Calculated properties

We ran HSE06 on Ba4GaFeSe2 [Pm] and found that its max. atomic spin moment m_s is 3.113 μ_B.

We ran vdW-DF on 9R Li (0001) (d_slab = 7.4 Å) and found that its E_surf is 0.57 J m⁻².

We ran PBEsol on a neutral Al vacancy in γ′-Ni3Al [Pm-3m] (32-atom cell) and found that its N(E) within ~0.4 eV of E_F is 1.092 states/eV per atom, its spin polarization near the Fermi level is -28.47 %, its total magnetic moment per cell is 7.23 μ_B and its max. atomic spin moment m_s is 0.366 μ_B.

When Cd5S2SeTe2 [Cm, monoclinic] is calculated with HSE06, the ΔE_f is -0.68 eV/atom.

We ran DD-r²SCANH on CsAgPbF6 [P312] (remark: doubtful) and found that its theoretical largest eigenvalue gap in the neighborhood of the Fermi level is 6.228 eV.

We ran DD-PBE0 on an O-on-F substitution (O_{F}) in CsHgFCl2 [P2_1/m, monoclinic] (1/6 substitution) and found that its theoretical E_LUMO − E_HOMO is 4.746 eV, its total magnetic moment per cell is 1 μ_B and its max. atomic spin moment m_s is 0.774 μ_B.

We ran r²SCAN+SOC on a Zr-on-vanadium substitution (Zr_{V}) in L10 VRh (1/16 substitution) and found that its energy of substitution is -0.46 eV.

When MgZn2S2Se (1 0 0) [Imm2, orthorhombic] (d_slab = 11.7 Å) is calculated with HSE06, the theoretical minimum direct band gap is 3.361 eV.

When CrIn2Se4 [Imma, orthorhombic] is calculated with PBEsol+DMFT, the maximum dynamically screened moment of a d shell in the paramagnetic state is 3.925 μ_B and the max. instantaneous d moment is 4.056 μ_B.

We ran HISS on a neutral Bi vacancy (V_{Bi}) (next to 3 I, 2 S and 1 Te) in a sheet of Bi2STeI2 (36-atom supercell) (remark: doubtful) and found that its ionization potential is 6.42 eV.

When Ba3Pd2Ga2 (1 0 0) [Immm, orthorhombic] (d_slab = 4.3 Å) is calculated with HSE06, the theoretical band gap E_g is 0.00 eV.

When ScFe5Ga7 [Cm, monoclinic] is calculated with r²SCAN, the unit cell dimension a is 9.935 angstrom, the length of lattice vector b is 8.568 angstrom and the lattice parameter c is 5.024 angstrom.

When the (010) surface of SrMg5In6 [Cmmm] (14.2 Å film) is calculated with r²SCAN (remark: doubtful), the N(E) within ~0.2 eV of E_F is 0.428 states/eV per atom.

When a neutral Se-on-Tl antisite (Se_{Tl}) in LaTlSe2 [R-3m, rhombohedral] (28-atom supercell) is calculated with r²SCAN, the average displacement of first-nearest-neighbor atoms away from the defect site is 0.008 angstrom and the largest host-atom relaxation distance is 0.028 angstrom.

We ran HSE12s on NiPS (1 1 0) [Pca2_1, orthorhombic] (d_slab = 7.7 Å) (remark: doubtful) and found that its theoretical band gap E_g is 0.36 eV.

We ran HISS on a (010) film of Pd6AuZn2 (about 11 Å thick ({001} on the underlying tetragonal axes), with Cu for the outermost Pd) and found that its work function φ is 4.24 eV.